First-principles data

an O vacancy near the interface of amorphous ZrO2 on amorphous Al2O3, 0.1 Å into the amorphous Al2O3 from interface 1, at a site bonded to 2 Al + 1 Zr by r²SCAN (remark: one site in one model; shallow levels aren't counted; includes a wider rearrangement of the stack; a lower structure may be missing) => preferred charge state for a Fermi level at the valence band top of amorphous ZrO2 2 e, thermodynamically stable charge state for E_F at the a-ZrO2 CBM 0.00 e